DFT results

With DFT-LDA, we obtain for the V_La^× defect in LaCoC (P4_2/mmc) (24-atom cell) (remark: doubtful) an electronic density of states near the Fermi level (within about 0.4 eV) of 0.779 states/eV per atom. Calculations on RuIrNi2Al4 (R-3m) with AM05 yield an electronic density of states near the Fermi level (within about 0.4 eV) of 0.473 states/eV per atom. Calculations on KAu2AsO4 (I-42m) with DFT-LDA yield an electronic density of states near the Fermi level (within about 0.4 eV) of 0.213 states/eV per atom. Calculations on the Ca_Mg defect in MgTa3B8 (P6/mmm) (1 in 4) with hybrid DFT (HSE06) yield an electronic density of states near the Fermi level (within about 0.4 eV) of 0.198 states/eV per atom. With DFT (PBEsol), we obtain for the Pd_Cu defect (site 4 of 4) in Cu11Al (P-62m) (1 in 33) (remark: doubtful) an electronic density of states near the Fermi level (within about 0.4 eV) of 0.304 states/eV per atom. Calculations on the B_P defect (site 1 of 2) in MgPtP (Pmc2_1) (1 in 8) with r²SCAN-L yield an electronic density of states near the Fermi level (within about 0.4 eV) of 0.225 states/eV per atom. Calculations on NiCu3Al2 (C2/m) with DFT (PBEsol) yield an electronic density of states near the Fermi level (within about 0.4 eV) of 0.572 states/eV per atom. Calculations on parkerite-type Rh3Bi2Se2 with vdW-DF3-opt1 yield an electronic density of states near the Fermi level (within about 0.4 eV) of 0.502 states/eV per atom.